harmonic transition-state theory on optB88-vdW//rev-vdW-DF2 predicts that dissociation of adsorbed C2H6 into 2 adsorbed CH3 on Ru(10-15) (remark: the same calculation in rev-vdW-DF2 missed its lab check on barriers) has a log10 k_f(200 °C) in s⁻¹ of -2.1, a log10 k_f(300 °C) in s⁻¹ of 0.5, a log10 k_f(400 °C) in s⁻¹ of 2.4, a log10(k_rev/s⁻¹) at 300 °C, per site at unit coverages of -4.6 and a log10 of the reaction probability per incident gas molecule at 300 °C of -10.0.
transition-state theory on rev-vdW-DF2//r²SCAN+rVV10 predicts that pentakis(dimethylamido)tantalum adsorbed on a full inhibitor layer of acetic acid (bound by AcOH + OH* → C2H3O2* + H2O; 3.4 per nm²) on amorphous SiO2 surface bearing 4.1 OH groups per nm² (1.45 nm² periodic slab, gas held at 10 Pa) (remark: not checked against measurements; one patch of a glass that a learned potential made; the slab has a lower form; with estimated vibrations) has a log10 θ_mol,eq (fractional, non-reactive) at 250 °C of -13.9.
r²SCAN+rVV10 predicts that Pca2₁ Hf0.5Zr0.5O2 with Al on 12.5% and Ta on 12.5% of the cation sites (zero stress, single Hf12Zr12Al4Ta4O64 SQS, homogeneous polarization switching via Pbcm, O ions crossing the cation planes) has a mean anion displacement between the two polarization states, relative to the cations of 0.848 Å and a path-averaged effective charge of an anion of -2.02 e.
r²SCAN on HSE06 geometries gives the N_Si-Al_Si associate in Si-I (charge -1, spin 1/2, about Cs symmetry, nucleus: Si with 3 Si at 2.33 Å, with the most spin) a spin density integrated over the atom's Voronoi cell of 0.521 electrons.
r²SCAN + Landauer transport predicts that manganese on the Si sublattice at the Σ11 (113)[1-10] symmetric tilt grain boundary in fluorite CoSi2 (GB solute coverage = 1.07 atoms nm⁻²) (remark: this method missed its lab check on pure metals' clean boundaries; what a magnetic solute adds depends strongly on the functional; may not be converged) has a specific resistance, ↑ spin channel only of 3.00 fΩ m² and a spin-down resistance-area product of 3.49 fΩ m².
PBEsol (partly with r²SCAN force constants) + T-matrix and Boltzmann transport predicts that Li_Zn in ZnInGaO4 (space group R3m, no. 160) (orientationally averaged, ordered configuration, 1×10²⁰ cm⁻³ defects in the -1 charge state, without scattering by free carriers) (remark: the same calculation in r2SCAN missed its lab check on dopants that give free carriers; the defect's scattering is probably a little low; the real, disordered material conducts heat much less well) has a lattice thermal conductivity (LTC) at T = 200 K of 34.9 W/m·K, a lattice thermal conductivity (LTC) at T = 400 K of 15.0 W/m·K and a lattice thermal conductivity (LTC) at T = 600 K of 9.51 W/m·K.
ωB97M-V//ωB97X-D3(BJ) gives gaseous Al2Me6 (name: trimethylaluminium dimer) a root-mean-square radius of the orbital occupied by the excess electron in the rearranged anion of 2.1 Å.
DFT-r2SCAN gives Y-doped wurtzite GaN with Y on 8.33% of cation sites ((0001) film, 0% biaxial strain, one Ga44Y4N48 SQS) (remark: not checked against measurements) an a of 3.239 Å and a unit-cell edge c of 5.221 Å.
transition-state theory on HSE06-D3(BJ)//r²SCAN+rVV10 predicts that the reaction MoCl5 → MoCl4* + Cl* at a full inhibitor layer of phenol (bound by phenol + OH* → C6H5O* + H2O; 3.6 per nm²), less one molecule per cell, on amorphous Al2O3 surface bearing 7.2 OH groups per nm² (1.11 nm² periodic slab, gas held at 10 Pa) (remark: not checked against measurements; from a constrained structure, not a true saddle; one patch of a glass that a learned potential made; the slab has a lower form; with estimated vibrations) has a common logarithm of the forward reaction rate coefficient (per second, from the adsorbed state) at 400 °C of 0.0.
transition-state theory on rev-vdW-DF2//r²SCAN+rVV10 predicts that the reaction H* + H* → H2(g) (recombinative desorption) at neighbouring atoms of two dimers in one row (Ge-H and Ge-H) on H-covered Ge(001) with 2×1 reconstruction, in which the first atom is dimerized with one P atom (P site unoccupied by H, 2.56 nm² periodic cell) (remark: r2SCAN+rVV10 missed its lab check on barriers) has a log₁₀ of the first-order rate constant for barrier crossing at 300 °C, in s⁻¹ of 2.1, a log₁₀ of the first-order rate constant for barrier crossing at 400 °C, in s⁻¹ of 3.7 and a log₁₀ of the first-order rate constant for barrier crossing at 500 °C, in s⁻¹ of 5.0.
DFT-r2SCAN gives HfO2 (space group P21/c, no. 14) (baddeleyite-type, a < b < c setting, β = 100°, [100] compression with zero transverse and shear stresses) a σ_true (compression positive) at compressive strain ε = 12% of 17.6 GPa and a σ_true (compression positive) at compressive strain ε = 14% of 17.0 GPa.
rev-vdW-DF2 gives *CH3OH + *F → *CH3O + *HF on Mo(111) a breaking O-H bond distance at the TS of 2.34 Å, a H–F distance in the transition state, forming bond of 0.97 Å, a ν‡ (magnitude of the imaginary frequency, fixed slab) of 307 1/cm, a net Bader charge on the adsorbate in the activated complex of -0.72 e and a ZPE correction to the forward barrier of -0.08 eV.
B3LYP-D4/C-PCM with no outer waters predicts that [Hf(OH)6]²⁻ in aqueous solution (octahedral structure, 2S + 1 = 1) has a maximum harmonic vibrational wavenumber of 3835 1/cm.
r²SCAN with HSE06 band edges predicts that interstitial Fe in Si2ON2 (space group Cmc21) (remark: a lower state may be missing; an unsure finite-size correction) has an E_ZPL (electron capture, initial charge +2) of 4.26 eV, a Franck–Condon relaxation energy on electron trapping by the +2 charge state of 0.97 eV, a mean phonon energy ħω for electron capture at q = +2 of 63 meV, a S (Huang–Rhys, lower bound) for e⁻ capture at q = +2 of 15.3, a classical barrier for nonradiative electron capture in the +2 charge state of 2.81 eV and a photoluminescence linewidth at 300 K for recombination of a conduction-band electron with the defect in charge state +2 of 0.63 eV.
binary-encounter-Bethe (BEB) theory on Hartree-Fock orbitals with an ωB97M-V threshold predicts that gaseous BeF (name: beryllium monofluoride) (remark: not checked against measurements) has a maximum total ionisation cross section by electron impact of 2.82 Å² and an electron energy at the ionization cross section maximum of 80 eV.
r²SCAN+rVV10 gives a free-standing (001) film of 6 cation layers cut from polar orthorhombic (Pca21) HfO2 (polar axis c, 1×2 cell, with 2 × (OH⁻ added on the positive face and H⁺ added on the negative face), doped with 2 La for Hf and 1 O vacancy per 52 Å² cell, dopants in the outermost cation layer at the polarization's negative face) (remark: not checked against measurements; includes a lasting rearrangement of the host) an energy of solution of lanthanum from hexagonal La2O3, forming monoclinic HfO2 of -0.883 eV per La.